According to r2SCAN + SOC, NaTl2IrF6 in Fm-3m has a valence-band Δ_SO of 0.73 eV, a SOC-induced valence-band spin splitting of 0.00 meV, a valence-band spin-splitting coefficient α of 0.00 eV Å, a spin-splitting energy ΔE (CB) of 0.00 meV and a conduction-band spin-splitting coefficient α of 0.00 eV Å.